* trigonal Bi2CN2O2 (space group P-3m1), biaxial ε∥ = +2.4%, (10-10) plane: BEEF-vdW E_strained − E_unstrained 7.434 meV per atom, mean biaxial stress (tension positive) 3.123 GPa